1. strontium zinc silicide (SrZn3Si) (I4mm): PBEsol (remark: without LO-TO splitting) maximum zone-center phonon frequency (no LO-TO splitting) 296 cm⁻¹
2. Ta-Rh-Al compound TaRh2Al3 (P4/mmm): HSE06 (remark: without LO-TO splitting) maximum zone-center phonon frequency (no LO-TO splitting) 413 cm⁻¹
3. CsBrF2 (R-3m): r2SCAN (remark: without LO-TO splitting) maximum zone-center phonon frequency (no LO-TO splitting) 451 cm⁻¹
4. SrLi2SiSSe3 (Cm): r2SCAN (remark: without LO-TO splitting) maximum zone-center phonon frequency (no LO-TO splitting) 504 cm⁻¹
5. tungsten gallium phosphide (W2GaP) (P4mm): HSE06 (remark: without LO-TO splitting) maximum zone-center phonon frequency (no LO-TO splitting) 325 cm⁻¹
6. Ca6SeSTe4 (C2/m), on the lattice of Sr6SeSTe4: PBEsol (remark: without LO-TO splitting) maximum zone-center phonon frequency (no LO-TO splitting) 206 cm⁻¹
7. strontium calcium cadmium sulfide (SrCa4CdS6) (C2/m): r2SCAN (remark: without LO-TO splitting) maximum zone-center phonon frequency (no LO-TO splitting) 274 cm⁻¹
8. magnesium lanthanum zirconium oxide (MgLa2ZrO6) (R-3), using the MgLa2TiO6 cell parameters: PBEsol (remark: without LO-TO splitting) maximum zone-center phonon frequency (no LO-TO splitting) 776 cm⁻¹